AuCoSc2 (space group P4/mmm)
functional: DFT-r2SCAN
d ln μ/d ln V of the magnetic moment μ: 1.19
bulk modulus B: 109 GPa